Calculated properties

formula, symmetry, system, method, result
rhombohedral thallium hexafluoroarsenate, R-3, "(11-20) face, film 11.3 angstroms in thickness", hybrid DFT (HSE06), CBM depth below vacuum 3.32 eV
triclinic Y6CoBr10, P-1, "(010) face, film 8.0 angstroms in thickness", DFT (r2SCAN), CBM depth below vacuum 3.62 eV
rhombohedral TiSi5C6, R3, "neutral carbon-site vacancy (VC) (site 1 of 4), periodic cell with 48 atoms", MN15, calculated gap between the highest occupied and lowest unoccupied levels 2.626 eV
trigonal Mo4S2SeTe5, P3m1, -, r2SCAN+rVV10, calculated gap between the highest occupied and lowest unoccupied levels 0.000 eV